First-principles data

- Th3As4 in P4/nmm, tetragonal: HSE06 hybrid DFT magnetization M 0.0 μB per atom
- Cs2PbGe in P-42c, tetragonal, temperature: 300: r2SCAN meta-GGA κ_L,c(300 K) from DFT (r2SCAN) + phonon BTE 0.15 W/m-K
- NdOBr (neodymium oxybromide) in P4/nmm, tetragonal: HSE06 hybrid DFT (remark: 4f levels left out) calculated direct gap E_g^dir 5.62 eV, calculated energy gap including spin-orbit interaction 5.47 eV
- Bi2TeS2 in Pnma, orthorhombic: Meep, on r2SCAN with the gap of HSE06 365 nm extinction ratio as a wire-grid polarizer 55.2 dB, transmission of the wire grid at 365 nm 59 %
- NbW3 in Fm-3m, cubic: r2SCAN meta-GGA transport spin polarisation P_t (negative for minority spin) 0.00 %, minimum directional plasma frequency 6.99 eV, largest plasma energy ħω_p along any direction 6.99 eV, ρ_0λ 9.5 10⁻¹⁶ Ω m², ρ_0λ along the optimal transport axis 9.5 10⁻¹⁶ Ω m², (ρλ)_max (worst axis) 9.5 10⁻¹⁶ Ω m²
- Cs2NaP3O6S3 in P2_13, cubic: r2SCAN meta-GGA calculated direct gap E_g^dir 4.31 eV
- HgS in Pnma: r2SCAN+D4 E_f -0.2 eV/atom [experiment: HgS (α, P3121): formation enthalpy = -58 kJ/mol]
- MgGeO3 (magnesium metagermanate) in R-3, rhombohedral, temperature: 300: Boltzmann equation in PET-MAD, on a structure that the potential relaxed and DFT didn't relative coherence contribution to the lattice thermal conductivity at 300 K (BTE, machine-learned potential) 2.52 %, 4ph share of the total scattering rate of heat-carrying phonons at 300 K (phonon BTE with an ML potential) 2.9 %, κ-weighted median phonon MFP (MLIP, BTE, 300 K) 51.8 nm, lattice thermal conductivity κ_a at 300 K (Boltzmann transport, ML potential) 16.82 W/m-K, phononic thermal conductivity κ_ph parallel to the crystallographic b axis at 300 K from the BTE with a machine learning potential (MLP) 16.82 W/m-K, κ_ph ∥ c (300 K, BTE, ML potential) 13.79 W/m-K
- Li6MgCl8 in P-42m, tetragonal, temperature: 300: Boltzmann equation in r2SCAN average lattice thermal conductivity at 300 K (r2SCAN) 3.4 W/m-K, minimum principal component of κ_ph(300 K) from the BTE at the r²SCAN level 3.40 W/m-K, κ_ph anisotropy ratio (max/min, 300 K, r2SCAN-BTE) 1.02, mean relative phonon linewidth at 300 K (BTE, r2SCAN) 2.70 %, coherence fraction κ_C/(κ_P + κ_C) at 300 K from r2SCAN BTE calculations 9.00 %
- AlVO4 (aluminum vanadate) in P-1, triclinic: HSE06 hybrid DFT HSE06 BTE lattice thermal conductivity κ_L in the best-conducting direction at 300 K 9.70 W/m-K
- delafossite CuCoO2 in R-3m, temperature: 300: Boltzmann equation in r2SCAN+U isotropically averaged lattice contribution to the thermal conductivity at 300 K (DFT+U, r2SCAN functional) 117.5 W/m-K, r2SCAN+U BTE phonon thermal conductivity κ_ph in the direction of poorest heat conduction at 300 K 112.74 W/m-K, ratio of maximum to minimum directional lattice thermal conductivity at 300 K from the Boltzmann transport equation with r2SCAN+U 1.06, mean fractional linewidth ⟨Γ/ω⟩ at T = 300 K from the r2SCAN+U phonon Boltzmann equation 1.59 %, relative contribution of phonon coherences to the lattice thermal conductivity at 300 K (BTE, r2SCAN+U) 0.07 %
- Cs2NaAs3O9 in P2_1/c, monoclinic: r2SCAN meta-GGA G-modulus 12 GPa, modulus of elasticity in tension 32 GPa